Computed values

Q: What does rev-vdW-DF2 give for chlorine adatom on Si-terminated Mo3Si(110) bearing 4.4 preadsorbed chlorine atoms per square nanometre (1.35 nm² surface supercell)?
A: The minimum adsorbate–surface Cl–Mo distance is 2.38 Å.